Calculated properties

At the PBEsol on r2SCAN geometries level, a substitutional Mo impurity at the Al site (MoAl) in AlOs [No. 221] (rich limits set by the pure elements or spontaneous vacancies, ignoring other compounds) (remark: not checked against measurements) shows a defect formation energy of dissolved Mo, Os-rich chemical potentials, bulk Mo reference of -0.23 eV and a defect formation energy of dissolved Mo, Al-rich chemical potentials, bulk Mo reference of 0.48 eV.
At the HISS level, Si occupying one C site near the interface between (0001)-oriented 4H-SiC and its Al<sub>2</sub>O<sub>3</sub> overlayer (0.5 Å into the 4H-SiC from interface 2, the C face, (000-1), of 4H-SiC against Al2O3, at a site bonded to 1 O + 3 Si, Fermi level at the VBM of 4H-SiC, against Si and graphite) (remark: one site in one model; not checked against measurements) shows an E<sub>f</sub> (q = +2) of -0.08 eV and an E<sub>f</sub> (q = 0) of 0.90 eV.
At the DFT-r2SCAN level, a substitutional Zn impurity at the Ga site (ZnGa) in monoclinic Ga<sub>2</sub>O<sub>3</sub> (on the Ga site with 4 O neighbours at a mean 1.84 Å, net spin 1 μB at charge 0 and 0 μB at charge -1, in a metastable form at charge -1) (remark: from an extrapolated curve; such barriers missed their lab check, and real ones can be far lower) shows an electron capture barrier from Marcus theory (initial charge state 0) of 2.25 eV.
At the optB88-vdW//rev-vdW-DF2 level, cod adsorbed on Al/Cu-terminated θ-CuAl2(101) (cod: 1,5-cyclooctadiene) (remark: the same calculation in rev-vdW-DF2 missed its lab check) shows an adsorption energy E<sub>ads</sub> (negative = bound) of -0.77 eV and a ΔE<sub>f</sub> [CH<sub>4</sub>(g)/H<sub>2</sub>(g) reference] of 7.35 eV.